Simulation summary

According to r2SCAN meta-GGA, triclinic TcSn₁₅Ge₃₁Si₁₆S (P1) (remark: the magnetic order is undecided) has a maximum on-site magnetic moment of 2.02 Bohr magnetons, a saturation magnetisation μ_0M_s of 0.02 T and a FM stabilisation energy against the most favourable competing order of -1 meV per magnetic atom.

At the r2SCAN meta-GGA level, orthorhombic Sc₁₂Co₂RuSnSi₂ (Immm) (remark: the magnetic order is undecided) shows a maximum on-site magnetic moment of 0.66 Bohr magnetons, a saturation magnetisation μ_0M_s of 0.00 T, an absolute spin polarisation at the Fermi level of 0.00 % and a FM stabilisation energy against the most favourable competing order of -1 meV per magnetic atom.

According to r2SCAN+U, orthorhombic Cu₂Ni₄(TeO₆)(TeO₃)₂ (P2₁2₁2) has a maximum on-site magnetic moment of 1.69 Bohr magnetons, a saturation magnetisation μ_0M_s of 0.00 T and a FM stabilisation energy against the most favourable competing order of -7 meV per magnetic atom.

At the r2SCAN meta-GGA level, hexagonal La₅Si₃ (lanthanum silicide) (P6₃/mcm) shows a maximum on-site magnetic moment of 0.21 Bohr magnetons, a saturation magnetisation μ_0M_s of 0.12 T, an absolute spin polarisation at the Fermi level of 34 % and a FM stabilisation energy against the most favourable competing order of 14 meV per magnetic atom.